DFT results

We ran HSE06-D3//r²SCAN+rVV10 on Mo(NtBu)2(NMe2)2 adsorbed on amorphous SiO2 with 4.1 F per nm² (adsorbed without dissociation, 0.69/nm²) (remark: not checked against measurements; one small patch, and a learned potential made the glass; the surface is metastable, as it has a lower form) and found that its adsorption energy (negative if bound) is -0.97 eV.
When a Ga atom (bonded to 5 O; 3.94 Å from the defect) at interstitial H (charge -1; as a hydroxyl; nearest metals Ga at 2.4 Å, Zn at 2.6 Å, In at 2.6 Å, Ga at 3.0 Å and Ga at 3.1 Å) in low-density a-InGaZnO4 model with ρ = 4.75 g·cm⁻³ is calculated with r2SCAN (remark: such values missed their lab check; a learned potential made the glass; metals trap two of the electrons, and in HSE06 such forms are almost never as stable as charge +1; includes a lasting rearrangement of the glass), the quadrupole coupling C_Q of ⁷¹Ga is -8.3 MHz and the field-gradient asymmetry η is 0.59.